HSE run on Au6Cu5 (Immm), (001) surface, 11.8 Å film finished: electronic density of states near the Fermi level (within about 0.2 eV) = 0.228 states/eV per atom
HISS run on Pt4In (Imma), (001) surface, 6.9 Å film finished: electronic density of states near the Fermi level (within about 0.2 eV) = 0.592 states/eV per atom
r²SCAN run on tetragonal NbVB (#139), (100) face, 8.2 Å thick film finished: electronic density of states near the Fermi level (within about 0.2 eV) = 0.711 states/eV per atom
N12 run on orthorhombic Hf2ZrN (#65), (100) face, 4.8 Å thick film finished: electronic density of states near the Fermi level (within about 0.2 eV) = 1.189 states/eV per atom
SCAN+rVV10 run on ZrTe3 (P21/m), sheet, 3 layers finished: electronic density of states near the Fermi level (within about 0.2 eV) = 0.267 states/eV per atom
r²SCAN run on tetragonal SrGa6 (#125), (101) face, 9.5 Å thick film (remark: doubtful) finished: electronic density of states near the Fermi level (within about 0.2 eV) = 0.343 states/eV per atom
rMGGAC run on hexagonal LaAuSi (#187) finished: electronic density of states near the Fermi level (within about 0.2 eV) = 0.595 states/eV per atom, mean carrier speed at the Fermi energy = 3.017 10⁵ m/s
HISS run on monoclinic V2W5 (#12), (001) face, 20.6 Å thick film finished: electronic density of states near the Fermi level (within about 0.2 eV) = 0.448 states/eV per atom
GGA-PBEsol run on cubic ScHfIrPd (#216) finished: electronic density of states near the Fermi level (within about 0.2 eV) = 0.656 states/eV per atom, mean carrier speed at the Fermi energy = 4.815 10⁵ m/s, Voigt–Reuss–Hill shear modulus = 41.70 GPa, Young's modulus (Voigt–Reuss–Hill average) = 115.8 GPa, C11 = 200.7 GPa, C12 = 159.7 GPa
DFT-LDA run on orthorhombic Au3Ag4 (#71), (010) face, 10.2 Å thick film finished: electronic density of states near the Fermi level (within about 0.2 eV) = 0.278 states/eV per atom
LDA (VWN) run on rhombohedral Ti2CSb (#166), (11-20) face, 6.4 Å thick film finished: electronic density of states near the Fermi level (within about 0.2 eV) = 0.693 states/eV per atom
vdW-DF3-opt2 run on Ni8Ga2Sb, (001) film, about 11 Å thick (on the ordered crystal's own axes), with Pt for the outermost Ni finished: electronic density of states near the Fermi level (within about 0.2 eV) = 0.831 states/eV per atom
GGA-PBEsol run on trigonal TiNi2Si6 (#164), (10-10) face, 6.4 Å thick film finished: electronic density of states near the Fermi level (within about 0.2 eV) = 0.563 states/eV per atom
HSE run on tetragonal Ag5Se4 (#87), (001) face, 8.6 Å thick film (remark: doubtful) finished: electronic density of states near the Fermi level (within about 0.2 eV) = 0.256 states/eV per atom
r2SCAN+SOC run on Y3Sn7 (Cmmm) finished: electronic density of states near the Fermi level (within about 0.2 eV) = 0.368 states/eV per atom
HSE run on Nb5Al3, film, in (101) orientation,, ~11 Å thick, outermost Nb replaced by Hf finished: electronic density of states near the Fermi level (within about 0.2 eV) = 0.629 states/eV per atom
rev-vdW-DF2 run on tetragonal LaPdCuSn2 (#129), (100) face, 4.5 Å thick film finished: electronic density of states near the Fermi level (within about 0.2 eV) = 0.759 states/eV per atom
DFT-LDA run on tetragonal MgCu2Zn4 (#139), (100) face, 9.5 Å thick film (remark: doubtful) finished: electronic density of states near the Fermi level (within about 0.2 eV) = 0.224 states/eV per atom
mBEEF run on tetragonal Cr3Rh4 (#139) finished: electronic density of states near the Fermi level (within about 0.2 eV) = 0.907 states/eV per atom
HSE run on rhombohedral Ta2W3 (#166), (11-20) face, 9.0 Å thick film finished: electronic density of states near the Fermi level (within about 0.2 eV) = 0.512 states/eV per atom
optPBE-vdW run on Hf5C4N (Immm), (010) surface, 6.9 Å film finished: electronic density of states near the Fermi level (within about 0.2 eV) = 0.171 states/eV per atom
r²SCAN run on hexagonal AuAg5 (#189), (10-10) face, 12.9 Å thick film finished: electronic density of states near the Fermi level (within about 0.2 eV) = 0.248 states/eV per atom
GGA-PBEsol run on tetragonal Co5Si (#123), (110) face, 7.3 Å thick film finished: electronic density of states near the Fermi level (within about 0.2 eV) = 0.998 states/eV per atom, spin polarisation near the Fermi level = -62.68 %, maximum local spin moment = 1.861 μ_B
WC run on orthorhombic Ca2MgNi2 (#71), (100) face, 6.2 Å thick film (remark: doubtful) finished: electronic density of states near the Fermi level (within about 0.2 eV) = 0.580 states/eV per atom